Computed values

Hf3GeO8 (space group P-43m) | r2SCAN | pressure coefficient of the band gap dE_g/dP: 18.1 meV/GPa | calculated V(dE_g/dV): -4.51 eV | calculated volume deformation potential of the minimum direct band gap: -4.68 eV | bulk modulus (K): 249 GPa
C14H26AuF6N10Ni2O4P (space group P-1) | r²SCAN+rVV10 | pressure coefficient of the band gap dE_g/dP: -24.9 meV/GPa | calculated V(dE_g/dV): 0.43 eV | calculated volume deformation potential of the minimum direct band gap: 0.37 eV | volume scaling exponent of the magnetic moment: -0.01 | bulk modulus (K): 17.1 GPa
RbRhSe2 (space group R-3m) | r2SCAN | pressure coefficient of the band gap dE_g/dP: 14.9 meV/GPa | calculated V(dE_g/dV): -0.85 eV | calculated volume deformation potential of the minimum direct band gap: -0.60 eV | bulk modulus (K): 57.0 GPa
CaMoO3 (space group C2/c) | r²SCAN+U | pressure coefficient of the band gap dE_g/dP: -10.7 meV/GPa | calculated V(dE_g/dV): 1.85 eV | calculated volume deformation potential of the minimum direct band gap: 1.77 eV | volume scaling exponent of the magnetic moment: 0.37 | bulk modulus (K): 172 GPa